First-principles data

1. InGa3Al2As6 (P1), Hg substituting for In, 1 in 4: HLE17 computed widest band gap in the vicinity of the Fermi level 0.400 eV, computed energy gap between occupied and unoccupied states 0.000 eV